HISS run on (001)-oriented In2CuAu6 surface [P42/mnm, No. 136], 6.0-Å-thick slab (remark: doubtful: it includes the strain energy of another functional's geometry) finished: surface energy = 1.0 J/m²